aluminum and molybdenum co-doped ZrO2, antipolar orthorhombic phase (Pbca), at 12.5% and 6.25% of cation sites, respectively, relaxed lattice parameters and positions (zero stress), one Zr26Al4Mo2O64 SQS, no configurational averaging by r2SCAN+rVV10 => effective coordination number around Al 5.1, mean bond length at Al sites 1.943 Å, effective coordination number around Zr 6.7, mean bond length at Zr sites 2.142 Å, effective coordination number around Mo 5.4, mean bond length at Mo sites 1.918 Å
AlN in the flat-layer P6_3/mmc-type hexagonal structure (planarity imposed), with Zn on 16.7% and Zr on 16.7% of cation sites, +2% biaxial strain relative to the wurtzite phase's (0001) plane, one Al32Zn8Zr8N48 SQS cell by r2SCAN+rVV10 => effective coordination number around Al 3.7, mean bond length at Al sites 1.887 Å, effective coordination number around Zn 3.7, mean bond length at Zn sites 1.998 Å, effective coordination number around Zr 4.4, mean bond length at Zr sites 2.068 Å
Al0.75Sc0.25N in the rock salt phase with compensating vacancies on both sublattices, 2.08% of the cation sites and 2.08% of the N sites, relaxed lattice parameters and positions (zero stress), one Al35Sc12N47 SQS, no configurational averaging by r2SCAN+rVV10 => effective coordination number around Al 5.7, mean bond length at Al sites 2.045 Å, effective coordination number around Sc 5.7, mean bond length at Sc sites 2.152 Å, effective coordination number around N 5.6, mean bond length at N sites 2.067 Å
rock salt AlN with As on 8.33% of the anion sites, stress-free, Al48N44As4 cell by r2SCAN+rVV10 => effective coordination number around Al 5.0, mean bond length at Al sites 2.009 Å, effective coordination number around N 5.3, mean bond length at N sites 2.006 Å, effective coordination number around As 5.9, mean bond length at As sites 2.425 Å